{"compound": "amorphous indium gallium zinc oxide with an atomic ratio of In:Ga:Zn = 5:1:3", "system": "O atom (neighbours In at 2.16 Å (which has 4 O), In at 2.17 Å (5 O), In at 2.23 Å (6 O), In at 2.23 Å (6 O); 3.74 Å from the defect) at an O vacancy (charge +1; the missing O was bonded to 4 In; nearest metals In at 2.0 Å, In at 2.3 Å, In at 2.4 Å, In at 2.6 Å and In at 3.7 Å)", "method": "DFT-r2SCAN", "remark": "a learned potential made the glass; it may ionize in a larger cell; this form is never the stable one in HSE06", "net s spin on the atom (in its PAW sphere) [electrons]": 0.004, "net p spin on the atom (in its PAW sphere) [electrons]": 0.042}